DFT results

Crystal & Space group & Method & Result \\
\hline
AgBiIn4Se8 & R3m & r²SCAN+rVV10 & mean Bader basin volume (Ag) 24.3 Å³; mean Bader basin volume (Bi) 23.0 Å³; mean Bader basin volume (In) 18.4 Å³; mean Bader basin volume (Se) 32.3 Å³ \\
HfTi3O8 & No. 2 & r2SCAN & mean Bader basin volume (Hf) 9.6 Å³; mean Bader basin volume (Ti) 7.0 Å³; mean Bader basin volume (O) 11.5 Å³ \\
Y2CoSn3 & Cm & r2SCAN & mean Bader basin volume (Y) 17.3 Å³; mean Bader basin volume (Co) 18.8 Å³; mean Bader basin volume (Sn) 28.8 Å³ \\
Fr2LiYbBr6 & No. 225 & r²SCAN+rVV10 & mean Bader basin volume (Fr) 41.5 Å³; mean Bader basin volume (Li) 4.0 Å³; mean Bader basin volume (Yb) 14.5 Å³; mean Bader basin volume (Br) 38.0 Å³ \\
ZrTa2Nb & No. 123 & r2SCAN & mean Bader basin volume (Zr) 16.7 Å³; mean Bader basin volume (Ta) 21.7 Å³; mean Bader basin volume (Nb) 17.2 Å³ \\
CsYInTe3 & No. 11 & r²SCAN+rVV10 & mean Bader basin volume (Cs) 39.5 Å³; mean Bader basin volume (Y) 16.3 Å³; mean Bader basin volume (In) 26.6 Å³; mean Bader basin volume (Te) 49.3 Å³ \\
Ca3Rh2(SeO3)6 & R-3c & r2SCAN & mean Bader basin volume (Ca) 12.0 Å³; mean Bader basin volume (Rh) 11.8 Å³; mean Bader basin volume (Se) 15.7 Å³; mean Bader basin volume (O) 14.0 Å³ \\
Y2NiIn8 & No. 123 & r2SCAN & mean Bader basin volume (Y) 16.9 Å³; mean Bader basin volume (Ni) 16.0 Å³; mean Bader basin volume (In) 25.4 Å³ \\
ScZr6Rh2 & C2/m & r2SCAN & mean Bader basin volume (Sc) 12.4 Å³; mean Bader basin volume (Zr) 19.9 Å³; mean Bader basin volume (Rh) 26.9 Å³ \\
Ca4CuAg3 & No. 25 & r2SCAN & mean Bader basin volume (Ca) 16.3 Å³; mean Bader basin volume (Cu) 32.4 Å³; mean Bader basin volume (Ag) 36.9 Å³ \\
Y2Rh4Ga5 & No. 69 & r2SCAN & mean Bader basin volume (Y) 16.3 Å³; mean Bader basin volume (Rh) 21.2 Å³; mean Bader basin volume (Ga) 15.7 Å³ \\
V5FeSi2 & No. 115 & r2SCAN & mean Bader basin volume (V) 10.5 Å³; mean Bader basin volume (Fe) 13.2 Å³; mean Bader basin volume (Si) 16.3 Å³ \\
Cu2Cr3GeS8 & No. 166 & r2SCAN & mean Bader basin volume (Cu) 13.5 Å³; mean Bader basin volume (Cr) 9.5 Å³; mean Bader basin volume (Ge) 11.1 Å³; mean Bader basin volume (S) 21.9 Å³ \\
Ti3B2 & No. 127 & r2SCAN & mean Bader basin volume (Ti) 10.9 Å³; mean Bader basin volume (B) 13.3 Å³ \\
HfCrGe & No. 62 & r2SCAN & mean Bader basin volume (Hf) 15.1 Å³; mean Bader basin volume (Cr) 13.6 Å³; mean Bader basin volume (Ge) 21.3 Å³ \\
YPt7Sb2 & No. 139 & r2SCAN & mean Bader basin volume (Y) 12.1 Å³; mean Bader basin volume (Pt) 20.0 Å³; mean Bader basin volume (Sb) 16.6 Å³ \\
BaNi2Sn2 & C2/m & r2SCAN & mean Bader basin volume (Ba) 27.3 Å³; mean Bader basin volume (Ni) 16.9 Å³; mean Bader basin volume (Sn) 27.7 Å³ \\
Cs2V5O13 & No. 107 & r²SCAN+U & mean Bader basin volume (Cs) 34.8 Å³; mean Bader basin volume (V) 7.9 Å³; mean Bader basin volume (O) 17.9 Å³ \\
ScNi3Si2 & C2/m & r2SCAN & mean Bader basin volume (Sc) 10.6 Å³; mean Bader basin volume (Ni) 13.3 Å³; mean Bader basin volume (Si) 13.8 Å³ \\
SrAg2PbCl6 & R-3 & r²SCAN+rVV10 & mean Bader basin volume (Ag) 19.5 Å³; mean Bader basin volume (Sr) 18.6 Å³; mean Bader basin volume (Pb) 24.1 Å³; mean Bader basin volume (Cl) 32.3 Å³ \\
Cl & Cmce & r²SCAN+rVV10 & mean Bader basin volume (Cl) 25.6 Å³ \\
Ti3RhGa2 & No. 123 & r2SCAN & mean Bader basin volume (Ti) 11.2 Å³; mean Bader basin volume (Rh) 19.4 Å³; mean Bader basin volume (Ga) 19.6 Å³ \\
C19H31ClN2O & No. 1 & r²SCAN+rVV10 & mean Bader basin volume (C) 8.8 Å³; mean Bader basin volume (H) 6.2 Å³; mean Bader basin volume (O) 19.6 Å³; mean Bader basin volume (N) 11.1 Å³; mean Bader basin volume (Cl) 32.5 Å³ \\
BaCu2Ag & No. 166 & r2SCAN & mean Bader basin volume (Ba) 30.2 Å³; mean Bader basin volume (Cu) 19.4 Å³; mean Bader basin volume (Ag) 24.9 Å³ \\